1. ZnO (wurtzite), Na content 16.7% and B content 16.7% of cation sites, zero stress, single Zn₃₂Na₈B₈O₄₈ SQS, homogeneous polarization switching via the nonpolar h-BN-like phase: r2SCAN (remark: not checked against measurements) ΔE_sw (switching barrier) 149.5 meV per formula unit, relative energy of the reversed state (initial state = 0, dopants not redistributed) 7.9 meV per formula unit, P_s along c (ΔP/2) 87.8 μC/cm2
2. α-alumina, N substitutional on O neighboring an O vacancy (N_O–V_O), spin state with total moment 0 μB for defect charge +3 and 1 μB for defect charge +2, metastable form of the defect at charge +3: r2SCAN (remark: one charge would lose its carrier to a band; such energies were too low in their lab check) vertical transition energy for radiative electron capture, initial charge state +3 2.86 eV, Franck-Condon photoionization energy for hole release from charge +3 4.29 eV
3. one B atom on free-standing monolayer 1H-MoS2 with two S vacancies, one in each face and as close as they can be: r2SCAN+rVV10 (remark: r2SCAN+rVV10 missed the one such barrier measured; bonds of the sheet break open; only between two bound sites, not for getting free; leaving the opening costs more) barrier to cross the sheet from the site where it first adsorbs 0.65 eV
4. AlSb (F-43m) with 6.25% of the Sb atoms replaced by Ge (1.1×10²¹ cm⁻³), regular array of uncharged dopant atoms, r2SCAN+rVV10-optimized cell of the undoped host, spin-orbit effects omitted: LAK on r2SCAN geometries (remark: the same calculation in HSE06 missed its lab check) calculated doping-induced change in the separation of the host-like conduction and valence band edges -0.047 eV
5. reconstructed bare β-Si₃N₄(0001), one impact of a neutral 5 eV H atom, perpendicular impact, aimed 1.78 Å laterally from a N atom lying 0.8 Å beneath the top and 0.46 Å from a Si atom 1.9 Å beneath the top, 0 K slab: r2SCAN molecular dynamics (remark: one trajectory, not a mean) largest depth attained by H along the inward normal from the uppermost host atom (negative above it) 0.92 Å, closest-approach distance r_min of the projectile to any nitrogen atom 1.64 Å, closest-approach distance r_min of the projectile to any silicon atom 1.11 Å, max. recoil KE of any Si slab atom 0.21 eV, max. recoil KE of any N slab atom 0.07 eV
6. aqueous conversion of [Bi(C2H4NO2)2(H2O)3]⁺ (roughly pentagonal bipyramidal, singlet, ligand bound by 2 amine N and 2 carboxyl O) to [Bi(C2H4NO2)(C2H5NO2)(OH)(H2O)3]⁺ (pentagonal bipyramidal, singlet, ligand bound by 1 amine N and 2 carboxyl O, protonated at amine N), balanced by liquid water; ligand, in any protonation state: glycinate: LC-ωPBE-D3(BJ)/SMD//B3LYP-D4 with no outer waters (remark: not checked against measurements) standard Gibbs energy change at 25 °C 16.0 kJ mol⁻¹
7. the aqueous reaction HF + SiF3(SiH2SiH3) → SiF4 + Si2H6, undissociated molecules at 1 mol/L in pure water, no explicit solvent: ωB97M-V/SMD//B3LYP-D4 (remark: checked against only a few measurements; the continuum hydrates HF too weakly) free energy of reaction ΔG_r (T = 25 °C) -128.7 kJ mol⁻¹, electronic energy change of the reaction -119.2 kJ mol⁻¹
8. homogeneous gas-phase protolytic reaction between MoO₂BrF and HF producing MoO₂F₂ and HBr: PBE0-D3(BJ)//ωB97X-D3(BJ) (remark: the same calculation in ωB97M-V missed its lab check on transition metals' reaction enthalpies) 298 K reaction enthalpy 8.7 kJ mol⁻¹
9. monoclinic ZrO2 in P21/c, Al on Zr's site next to Sc on Zr's site, charge -1, spin 1/2, about C1 symmetry, nucleus: O with 1 Al at 2.05 Å, 1 Zr at 2.31 Å and 1 Sc at 2.37 Å, with the most spin: PBEsol on HSE06 geometries (remark: this charge is never the stable one) ¹⁷O hyperfine coupling (A_xx + A_yy + A_zz)/3 -26.1 MHz, A_dip(¹⁷O) (A∥ = A_iso + 2A_dip) -98.6 MHz, C_Q(¹⁷O) -10.5 MHz, net spin within the atom's Voronoi cell 0.688 electrons
10. a-Ta₅₄Al₃₆N₁₀, static configuration from a melt quench: r2SCAN + Kubo-Greenwood on PBEsol geometries (remark: this method missed its lab check on glasses; a learned potential made the glass) zero-temperature resistivity 203 micro-ohm cm
11. zeta-niobium pentoxide, W at an interstitial site (Wᵢ): HSE06 (remark: the guest may have taken a host atom's site) distance between W and its nearest neighbor O in the +6 charge state 1.82 Å, distance between W and its nearest neighbor O in the +5 charge state 1.81 Å, distance between W and its nearest neighbor O in the +4 charge state 1.82 Å
12. gas-phase abstraction Rh(C2H4)2(acac) + F → Rh(CH3C(O)CHC(CH2)O)(C2H4)2 + HF, acac: acetylacetonate: ωB97M-V//ωB97X-D3(BJ) (remark: this method missed its lab check on transition metals' reaction enthalpies) 298 K reaction enthalpy -164.8 kJ mol⁻¹, ΔG of reaction at 100 °C and 1 bar -171.5 kJ mol⁻¹, ΔG of reaction at 200 °C and 1 bar -173.8 kJ mol⁻¹, ΔG of reaction at 300 °C and 1 bar -176.2 kJ mol⁻¹, ΔG of reaction at 400 °C and 1 bar -178.7 kJ mol⁻¹
13. the aqueous cleavage of the Si-O bond of SiF3-OSiH3 (a cluster model of SiO2) by acid hydrolysis with H3O⁺, 2 further explicit waters, etchant at 1 mol/L, associative path: ωB97M-V/SMD//B3LYP-D4 (remark: this method missed its lab check; probably too high, as the hydronium must stay beside the bond) Gibbs free energy of activation ΔG‡ at 25 °C for the greatest climb from the reactants or any previously reached minimum 68.2 kJ mol⁻¹, log10 k (Eyring, per bond, k in s⁻¹, 25 °C, 1 M etchant) 0.9, common logarithm of the per-bond second-order rate constant k_2 in L mol⁻¹ s⁻¹ (Eyring theory, 25 °C, infinite dilution) 0.9
14. amorphous In-Ga mixed oxide with a molar In-to-Ga ratio of 3:1, 12 non-hydroxyl O atoms (those within 4 Å of the defect) at interstitial H (charge -1; as a hydroxyl; nearest metals Ga at 2.7 Å, Ga at 2.7 Å, In at 2.8 Å, In at 2.8 Å and Ga at 3.2 Å): r2SCAN (remark: not checked against measurements; a learned potential made the glass; metals trap two of the electrons, and in HSE06 such forms are almost never as stable as charge +1; includes a lasting rearrangement of the glass; without the cell's charged background, about 0.2 eV higher per unit of positive charge) mean O 1s binding energy shift in the initial-state approximation, relative to the same atoms without the defect 0.02 eV
15. Si4O5N2 on Si(001), interstitial H (charge +1; 5.4 Å into the Si from the interface; nearest its centre are H at 0.0 Å, Si at 1.6 Å and Si at 1.6 Å) in a stack: PBEsol on HSE06 geometries (remark: atoms' shifts narrowly missed their lab check; one small model of the interface) initial-state contribution to the defect-induced Si 2p binding-energy shift of an atom 4.2 Å from the defect's center 0.30 eV
16. homogeneous gas-phase protolytic reaction between GaClF₂ and HCl producing GaCl₂F and HF: CCSD(T)//ωB97X-D3(BJ) (remark: the same calculation in ωB97M-V missed its lab check on activation energies; its basis overbinds saddles with such heavy atoms, so the barrier is probably too low) Δ‡H at 298 K (singlet PES, referenced to separated reactants) -26.6 kJ mol⁻¹
17. one Ar atom on free-standing monolayer 1H-WS2 with a vacancy of one W and three of its S neighbours (cut from the upper face), at the physisorption minimum on the top side: r2SCAN+rVV10 (remark: the defect has reconstructed, with an atom moved to another site) net spin moment 0.00 Bohr magnetons
18. SrO (strontium oxide) in No. 225, cleavage fracture on (100) planes, cleaved between atomic layers 2.58 Å apart, each surface terminated by both Sr and O: r2SCAN unrelaxed separation energy at an opening displacement of 0.15 Å 0.051 J m-2, unrelaxed separation energy at an opening displacement of 0.3 Å 0.165 J m-2, unrelaxed separation energy at an opening displacement of 0.45 Å 0.303 J m-2, unrelaxed separation energy at an opening displacement of 0.6 Å 0.443 J m-2, unrelaxed separation energy at an opening displacement of 0.8 Å 0.615 J m-2, unrelaxed separation energy at an opening displacement of 1.05 Å 0.794 J m-2
19. wurtzite BeO in P63mc, Ga on Be's site, charge -1, no free-carrier scattering, 1e20 defects/cm³: r2SCAN + T-matrix and Boltzmann transport (remark: this method missed its lab check on dopants that give free carriers; the defect's scattering is probably a little low) 300 K lattice thermal conductivity k_⊥c 105 W/m·K, κ_ph(300 K) along c 114 W/m·K
20. gaseous Ni(CO)2(NCMe), name: (acetonitrile)dicarbonylnickel: binary-encounter-Bethe (BEB) theory on G0W0 levels//ωB97X-D3(BJ) (remark: not checked against measurements) electron-impact ionization rate constant (Maxwellian EEDF, T_e = 2 eV) 5.1e-16 m³/s, electron-impact ionization rate constant (Maxwellian EEDF, T_e = 3 eV) 3.3e-15 m³/s, electron-impact ionization rate constant (Maxwellian EEDF, T_e = 5 eV) 1.9e-14 m³/s, electron-impact ionization rate constant (Maxwellian EEDF, T_e = 10 eV) 1e-13 m³/s
21. MoO₂Br₂/SiHCl₃/H₂ thermal ALD of MoSi₂ on Si-terminated hexagonal MoSi₂(101̄1), doses: 10 Pa for 2 s then 100 Pa for 10 s then 100 Pa for 10 s, with 5 s purges: a mean-field microkinetic model on optB88-vdW//rev-vdW-DF2 (worse than guessing on published processes) (remark: this model missed its lab check; some by-products' volatility is assumed; saturation is unsure, as dense layers rebuild the surface; no growth of MoSi2, with solid SiO2 favoured; that may be false, as this functional puts deposition too far uphill) net GPC (Mo, 400 °C) 0.00 atoms/nm², net GPC (Si, 400 °C) 0.00 atoms/nm²
22. non-crystalline In–Ga–Zn oxide with [In]:[Ga]:[Zn] = 1:3:6, O atom (neighbours Ga at 1.92 Å (which has 5 O), Zn at 1.97 Å (5 O), Zn at 1.98 Å (4 O), Zn at 2.08 Å (4 O)), quenched structure 5, no defects: r2SCAN (remark: not checked against measurements; a learned potential made the glass) initial-state ΔBE(O 1s) vs. the O mean in the defect-free film -0.11 eV
23. NH₃-assisted hydrolysis of the Si–Si bond in the silicon cluster model SiH(OH)₂-SiH₃ in aqueous solution, with 3 extra explicit water molecules and 1 M etchant, via an associative route: ωB97M-V/SMD//B3LYP-D4 (remark: this method missed its lab check; in ωB97M-V/SMD it lies below a neighboring minimum, so is no barrier from that side) activation free energy from the separated reactants to the first transition state (Si–O bond formation) at 25 °C 44.9 kJ mol⁻¹, Gibbs free energy of the second transition state (H transfer) relative to the separated reactants at 25 °C 48.5 kJ mol⁻¹
24. cubic yttrium oxide, Cl substitutional on O (Cl_O), charge -1, spin 1, about C1 symmetry, nucleus: Cl with 4 Y at 2.54 to 2.75 Å and 2 O at 2.90 Å, part of the defect, 2.66 Å from the atom with the most spin: DD-PBE0 on HSE06 geometries (remark: the isotropic part lacks core polarization) ³⁵Cl isotropic HFCC 6.17 MHz, anisotropic HFCC b for ³⁵Cl (A∥ = a_iso + 2b) 0.36 MHz